Calculated properties

formula & system & functional & unit-cell parameter a [angstrom] & avg. NN distance rNN [angstrom] & vertical height h between the lowest and highest atoms [angstrom] \\
\hline
Ru & (0001)-oriented film, ca. 11 Å thick & GGA-PBE & 2.719 & 2.610 & 8.446 \\